| Formula | Case | Method | Remark | Hf 4f7/2 core-level binding energy (CLBE, from the surface's pre-adsorption vacuum level, aligned to one measured peak) [eV] |
|---|---|---|---|---|
| bare monoclinic HfO2(-111) | surface Hf atom (bonded to 6 O, and to N of the adsorbate; 1.3 Å below the adsorbate-free surface's top heavy atom; one of 2 alike) beside the adsorbed product of the step SiMe3(NMe2) → SiMe3* + NMe2*, coverage 0.76 per nm² | PBEsol ΔSCF on r²SCAN+rVV10 geometries | its lab check passed, but had no case like this; its calibration, in a metal, may not carry over; the product may have lower forms; less sure for a transition metal in a compound | 21.16 |
| α-cristobalite SiO2(101) with 4.9 single silanols per nm² | Hf atom (bonded to 4 O, and to O of the surface) of intact adsorbed Hf(OiPr)4, coverage 0.61 per nm² | HSE06 ΔSCF on r²SCAN+rVV10 geometries | its lab check passed, but had no case like this; its calibration, in a metal, may not carry over; at best metastable, as a reacted form is lower; less sure for a transition metal in a compound | 21.34 |